First-principles data

formula, space group, case, functional, result
AlSb (aluminium antimonide), F-43m, -, "PBEsol, with the gap widened to HSE06's", high-frequency dielectric constant with the band gap corrected to the HSE06 value 10.5; total (electronic + ionic) dielectric constant with the gap shifted to that of HSE06 11.8
MoPt3, Pmmn, -, r2SCAN meta-GGA, "rms Fermi velocity 3.56 10⁵ m/s; plasma frequency along the a axis 3.12 eV; plasma frequency ω_p along b 5.62 eV; ω_p,c 2.04 eV"
Fe5Ni3 intermetallic, P4/mmm, -, r2SCAN meta-GGA, average volume per atom 11.4 Å³/atom
MgBa2Ge2O7, P-421m, "gap: HSE06, wavelength: 589, thickness: 500", "an independent-particle absorption spectrum (r2SCAN, shifted to HSE06's gap)", calculated blueshift of the optical absorption onset from the electronic band gap 0.19 eV; index of refraction at 589 nm 1.73; birefringence Δn at 589 nm 0.038